| compound | symmetry | case | theory | isotropic part of the surface stress tensor (positive for tension) [N/m] |
|---|---|---|---|---|
| Sc3As2S | P-3m1 | (0001) surface, ending in half a plane of S over Sc | r2SCAN meta-GGA | -1.1 |